compound; case; theory; remark; average M–F_3c bond length on the positive polar face [angstrom]; average q_Bader of F bound to 3 cations (P+ face) [e]; average M–O_4c bond length on the positive polar face [angstrom]; average q_Bader of O bound to 4 cations (P+ face) [e]
unsupported (0001) nanosheet of 6 cation layers taken from the wurtzite polymorph of ZnO (P6_3mc); 2×2 slab model with a 36 Å² cross section, F⁻/H⁺ added to the positive/negative side, 4 per side; r2SCAN+rVV10; "not checked against measurements; the relaxation didn't fully converge; without spin, though a triplet is lower in r2SCAN+rVV10"; 2.10; -0.74; 2.04; -1.10